formula & space group & system & functional & remark & result & lab value \\
\hline
Ti$_{4}$VCN$_{4}$ & Immm, No. 71 & (001) biaxial strain, ε = -1.5% & PBE & - & density of states within about 0.2 eV of the Fermi level 0.444 states/eV per atom & - \\
Au3In & Pmmn & - & PBE & - & density of states within about 0.2 eV of the Fermi level 0.328 states/eV per atom & - \\
HfWNbC$_{3}$ & P3m1, No. 156 & - & PBE & - & density of states within about 0.2 eV of the Fermi level 0.357 states/eV per atom; Drude plasma energy (mean over directions) 4.626 eV; Drude plasma energy (in the basal plane) 4.535 eV; Drude plasma energy (along c) 4.805 eV; resistivity times mean free path, ρλ (mean over directions) 13.10 10⁻¹⁶ Ω m²; resistivity times mean free path, ρλ (in the basal plane) 13.29 10⁻¹⁶ Ω m² & - \\
cupric selenide & Fm$\bar{3}$m, No. 225 & - & AM05 & - & density of states within about 0.2 eV of the Fermi level 0.491 states/eV per atom; mean Fermi velocity 8.576 10⁵ m/s & - \\
NbMoS$_{4}$ & Pm, No. 6 & - & LDA & - & density of states within about 0.2 eV of the Fermi level 0.480 states/eV per atom & - \\
MnPTe$_{3}$ & - & sheet & optB86b-vdW & - & density of states within about 0.2 eV of the Fermi level 0.743 states/eV per atom; spin polarisation near the Fermi level -46.72 %; largest spin moment on one atom 1.797 μB & - \\
Sn$_{2}$AsI & Pmc2$_{1}$, No. 26 & - & r2SCAN+rVV10 & - & density of states within about 0.2 eV of the Fermi level 0.164 states/eV per atom & - \\
AuBiTe2 & P3m1 & - & LDA & - & density of states within about 0.2 eV of the Fermi level 0.309 states/eV per atom; mean Fermi velocity 3.428 10⁵ m/s & - \\
Zr$_{4}$CoAu & I422, No. 97 & - & rev-vdW-DF2 & - & density of states within about 0.2 eV of the Fermi level 1.275 states/eV per atom & - \\
L12 Pd$_{3}$Au & - & - & PBE & - & density of states within about 0.2 eV of the Fermi level 1.319 states/eV per atom & - \\
HfTaO$_{4}$ & Cmmm, No. 65 & - & revPBE & - & density of states within about 0.2 eV of the Fermi level 0.431 states/eV per atom & - \\
YAlB$_{2}$N$_{4}$ & P3m1, No. 156 & - & LDA & - & density of states within about 0.2 eV of the Fermi level 0.387 states/eV per atom & - \\
ordered MnSe$_{0.25}$Te$_{0.75}$ & P$\bar{6}$m2, No. 187 & - & PBEsol & not the ground state; doubtful & density of states within about 0.2 eV of the Fermi level 0.933 states/eV per atom & - \\
HfSeTe & P$\bar{3}$m1, No. 164 & - & PBE & - & density of states within about 0.2 eV of the Fermi level 0.222 states/eV per atom & - \\
corundum-type V2O3 & R-3c & - & r²SCAN & doubtful & density of states within about 0.2 eV of the Fermi level 0.576 states/eV per atom; spin polarisation near the Fermi level 98.91 % & - \\
HfTaN$_{2}$ & P$\bar{6}$m2, No. 187 & - & rSCAN & - & density of states within about 0.2 eV of the Fermi level 0.315 states/eV per atom; mean Fermi velocity 4.989 10⁵ m/s & - \\
B1 vanadium(IV) carbide & - & pressurized to 20 GPa & PBEsol & - & density of states within about 0.2 eV of the Fermi level 0.500 states/eV per atom; mean Fermi velocity 5.112 10⁵ m/s & - \\
1T-tantalum disulphide & - & - & LDA & - & density of states within about 0.2 eV of the Fermi level 0.448 states/eV per atom; mean Fermi velocity 5.807 10⁵ m/s & - \\
Fe2Ru3Ni3 & Pmmm & +2.4% uniaxial strain along [010] & r²SCAN & - & density of states within about 0.2 eV of the Fermi level 0.804 states/eV per atom; spin polarisation near the Fermi level -3.71 %; largest spin moment on one atom 2.899 μB & - \\
Fe$_{2}$Co$_{3}$Ni$_{3}$ & P$\bar{4}$m2, No. 115 & - & PBEsol & - & density of states within about 0.2 eV of the Fermi level 0.760 states/eV per atom; spin polarisation near the Fermi level -53.60 %; largest spin moment on one atom 2.678 μB & - \\
titanium disulphide & P$\bar{3}$m1, No. 164 & +1.2% [1$\bar{1}$00] uniaxial strain & PBE+D3(BJ) & - & density of states within about 0.2 eV of the Fermi level 0.170 states/eV per atom; mean Fermi velocity 3.208 10⁵ m/s; energy relative to the unstrained cell 1.083 meV/atom; uniaxial stress, positive in tension 1.612 GPa & - \\
Si$_{7}$C & Amm2, No. 38 & (001) biaxial strain, ε = -1.2% & r²SCAN & - & density of states within about 0.2 eV of the Fermi level 0.054 states/eV per atom; energy relative to the unstrained cell 3.415 meV/atom; mean in-plane stress, positive in tension -2.600 GPa & - \\
ScAlAs$_{2}$ & R$\bar{3}$m, No. 166 & - & rSCAN & - & density of states within about 0.2 eV of the Fermi level 0.118 states/eV per atom & - \\
cobalt digermanide & I4/mmm, No. 139 & - & PBE & - & density of states within about 0.2 eV of the Fermi level 0.571 states/eV per atom; mean Fermi velocity 4.970 10⁵ m/s & - \\
body-centered cubic elemental ruthenium & - & - & PBE & - & density of states within about 0.2 eV of the Fermi level 1.978 states/eV per atom; mean Fermi velocity 3.635 10⁵ m/s & - \\
chromium(III) vanadate & Cmmm, No. 65 & -1% [001] uniaxial strain & PBEsol & - & density of states within about 0.2 eV of the Fermi level 0.340 states/eV per atom; spin polarisation near the Fermi level 95.44 %; largest spin moment on one atom 2.238 μB & unstrained CrVO4 (Cmcm): ordered moment 2.1 μB (for Cr, 4.2 K) \\
Ag$_{3}$AuCu$_{2}$Sn$_{2}$ & Amm2, No. 38 & - & PBE & - & density of states within about 0.2 eV of the Fermi level 0.270 states/eV per atom & - \\
L10 NiFe & P4/mmm, No. 123 & (001) biaxial strain, ε = +0.5% & r²SCAN & - & density of states within about 0.2 eV of the Fermi level 0.605 states/eV per atom; mean Fermi velocity 5.230 10⁵ m/s; spin polarisation near the Fermi level -57.17 %; largest spin moment on one atom 2.919 μB; energy relative to the unstrained cell 0.324 meV/atom; mean in-plane stress, positive in tension 1.356 GPa & unstrained Fe0.5Ni0.5 (alloy, Fm-3m): ordered moment 2.6 μB (for Fe, neutron diffraction and magnetometry) \\
CsLiCu$_{2}$Cl$_{6}$ & I$\bar{4}$m2, No. 119 & pressurized to 1.5 GPa & PBEsol & - & density of states within about 0.2 eV of the Fermi level 0.198 states/eV per atom & - \\
MnFe$_{2}$ & P$\bar{3}$m1, No. 164 & (10$\bar{1}$0) biaxial strain, ε = +1.5% & PBEsol & - & density of states within about 0.2 eV of the Fermi level 1.319 states/eV per atom; mean Fermi velocity 2.557 10⁵ m/s; spin polarisation near the Fermi level 55.66 %; largest spin moment on one atom 2.085 μB & - \\
ordered NbAs$_{0.25}$P$_{0.75}$ & C2, No. 5 & (010) biaxial strain, ε = +1% & PBEsol & doubtful & density of states within about 0.2 eV of the Fermi level 0.115 states/eV per atom & - \\
ZrPt3Si3Ge & Pm & +2% biaxial strain in the (001) plane & vdW-DF-cx & - & density of states within about 0.2 eV of the Fermi level 0.386 states/eV per atom & - \\